C₁₃H₁₃NO₃S (space group P-1, No. 2) was studied in HSE, where its calculated band gap equals 4.77 eV.

Co1 F6 Rb2 Zn1 (space group Fm-3m, No. 225) was studied in HSE, where its calculated band gap equals 5.17 eV.

Br6 Cs2 Ga1 Np1 (space group C2/m, No. 12) was studied in HSE, where its calculated band gap equals 3.29 eV.

Within r2SCAN+rVV10, Li2 Pu1 Rb2 Te4 (space group C2/m, No. 12) is found to have a calculated band gap of 0.45 eV.